Calculated properties

formula, symmetry, functional, bulk modulus [GPa]
Ba3SrF8, Pm-3m, PET-OMAD-S (machine-learned potential), 59
Cu4I3Cl, P-43m, DFT (PBEsol), 51
TiHf3, No. 221, RPBE, 106
ZrCoAs, F-43m, DFT-LDA, 178